* Ta$_3$Nb$_2$W (space group Cmmm): WC (remark: doubtful: it includes the strain energy of another functional's geometry) Nb$_5$W–Ta$_5$W mixing energy (Cmmm endmembers as reference) -5.902 meV per atom